Computed values

Calculations on Al3PdLa3Si2 (No. 157) with GGA-PBEsol yield a density of electronic states g(E) within roughly 0.4 eV on either side of the Fermi level of 0.487 states/eV per atom.